Simulation summary

AlB$_{5}$P$_{5}$As (space group Pm), neutral antisite B on the P sublattice (BP) (site 5 of 5), periodic cell with 24 atoms
functional: revTPSS
calculated gap between filled and empty levels: 0.000 eV

RbSb (space group P2$_{1}$2$_{1}$2$_{1}$), Pb replacing Sb (PbSb) (7-fold site), 1 out of 16
functional: DFT-HSE06
calculated widest gap near the Fermi level: 0.600 eV
calculated gap between filled and empty levels: 0.600 eV
net spin moment of the cell: 1 μB
largest spin moment on one atom: 0.268 μB
expt.: undoped RbSb (P212121): band gap 0.88 eV

Cd$_{5}$ZnSe$_{5}$Te (space group Pmm2), Tl replacing Cd (TlCd) (site 5 of 5), 1 out of 10
functional: DFT-PBEsol
remark: doubtful
substitution energy: 1.12 eV

Tl$_{2}$HgSe$_{2}$ (space group Pbam), (0 1 0)-oriented surface, 11.4 Å thick film
functional: DFT-r2SCAN
surface energy: 0.25 J/m2

Zr$_{2}$PdGe$_{2}$ (space group C2/m), neutral vacant Ge site (VGe) (next to 1 Ge, 3 Pd and 5 Zr), periodic cell with 30 atoms
functional: SG4
density of states within about 0.4 eV of the Fermi level: 0.534 states/eV per atom

SnPtSSe3 (space group Cm)
functional: r2SCAN+D3(BJ)
volume: 23.1 Å³/atom

Ge$_{2}$Te$_{2}$S (space group Cmc2$_{1}$), (1 0 0)-oriented surface, 3.8 Å thick film
functional: DFT-r2SCAN
remark: doubtful: it includes the strain energy of another functional's geometry
surface energy: 0.12 J/m2

YZrBi (space group I4/mmm)
functional: r2SCAN+rVV10
density of states within about 0.4 eV of the Fermi level: 0.907 states/eV per atom

Ga$_{3}$Al$_{5}$As$_{6}$Sb$_{2}$ (space group Cm), Sn replacing Sb (SnSb) (next to 3 Al and 1 Ga), 1 out of 6
functional: DFT-HSE06
calculated gap between filled and empty levels: 0.000 eV

Y$_{2}$IrNiZn (space group Imm2)
functional: SOGGA
density of states within about 0.4 eV of the Fermi level: 0.641 states/eV per atom

BaRh6Si4 (space group P-6m2), Ga substituting for Si (9-fold site), 1 in 12
functional: DFT-PBEsol
density of states within about 0.4 eV of the Fermi level: 0.399 states/eV per atom

Fe$_{3}$Co$_{4}$NiB$_{4}$ (space group Cmm2), Mn replacing Fe (MnFe) (next to 4 B, 8 Co, 1 Fe and 2 Ni), 1 out of 9
functional: DFT-r2SCAN
lattice constant a: 4.152 Å
lattice constant b: 7.210 Å
lattice constant c: 7.072 Å
mean distance from the doped site to its 15 nearest neighbours: 2.478 Å
change in volume per atom: 0.410 %

Rb$_{2}$PdSSe (space group Cmc2$_{1}$), (1 0 0)-oriented surface, 3.7 Å thick film
functional: HISS
calculated band gap: 1.85 eV

AgCo$_{2}$GaF$_{8}$ (space group Cmmm), neutral antisite Ga on the Co sublattice (GaCo), vs. pure elements, 24 atoms/cell
functional: DFT-HSE06
remark: not the ground state; doubtful: it includes the strain energy of another functional's geometry
formation energy: 1.88 eV

Li$_{2}$PtO$_{3}$ (lithium platinate) (space group C2/m), (0 1 0)-oriented surface, 4.5 Å thick film
functional: DFT-HSE06
remark: doubtful: the run may have ended in a false, metastable or unconverged electronic or spin state
work function: 5.05 eV

Hf$_{5}$C$_{3}$Sn$_{2}$ (space group C2/m), P replacing C (PC) (site 2 of 2), 1 out of 9
functional: PET-OMAD-S (machine-learned potential)
substitution energy: 0.37 eV

MgSnSb (space group P1), neutral vacant Sn site (VSn) (site 2 of 2), vs. pure elements, 24 atoms/cell
functional: DFT-PBEsol
formation energy: 1.50 eV

MgCu2GeSe4 (space group I-42m), (100) surface, 8.6 Å film
functional: DFT-HSE06
mean distance to the nearest neighbour: 2.342 Å
distance between the film's outermost nuclei: 8.766 Å
shortest distance between two atoms: 2.251 Å

Ni$_{3}$AgAl$_{4}$ (space group Im$\bar{3}$m)
functional: PET-OMat-S (machine-learned potential)
volume: 13.1 Å³/atom

monoclinic indium germanate, Se replacing In (SeIn), 1 out of 6
functional: DFT-r2SCAN
remark: doubtful: this method may have relaxed the cell to another structure than the given one
substitution energy: 6.64 eV

Fe$_{2}$Co$_{2}$Ni$_{5}$Au$_{3}$ (space group Cm)
functional: DFT-HSE06
calculated band gap: 0.00 eV

ordered HfAs$_{0.5}$P$_{0.5}$ (space group R3m), neutral interstitial C (C$_\text{i}$), vs. pure elements, 52 atoms/cell
functional: DFT-HSE06
remark: doubtful: it includes the strain energy of another functional's geometry
formation energy: 3.10 eV

Ba$_{2}$Bi$_{2}$O$_{2}$Te$_{3}$ (space group C2/m), neutral vacant Ba site (VBa), vs. pure elements, 27 atoms/cell
functional: DFT-PBEsol
formation energy: 6.60 eV

CoNiCu3Al5 (space group P4mm)
functional: DFT (LDA)
remark: doubtful: it includes the strain energy of another functional's geometry
formation energy: -0.41 eV/atom